HSE06 run on 4H-SiC, point defect Ru_{i}, 4H polytype, charge +1, spin 1/2, about Cs symmetry, nucleus: C with 4 Si at 1.86 to 1.98 Å and 1 Ru at 2.35 Å, 2.35 Å from the atom with the most spin (remark: rough, as it's sensitive to the k-mesh) finished: isotropic ¹³C hyperfine coupling constant = 34.1 MHz, dipolar ¹³C hyperfine coupling constant T (A∥ = a_iso + 2T) = 5.63 MHz
r2SCAN on HSE06 geometries run on cubic diamond (C), point defect Hg_{C}, charge -1, spin 1/2, about C3v symmetry, nucleus: C with 4 C at 1.54 to 1.57 Å, 4.7 Å from the atom with the most spin, mean of 3 alike (remark: in a test radical the isotropic part was over 25% off the all-electron value) finished: isotropic ¹³C hyperfine coupling constant = 8.56 MHz, dipolar ¹³C hyperfine coupling constant T (A∥ = a_iso + 2T) = 0.65 MHz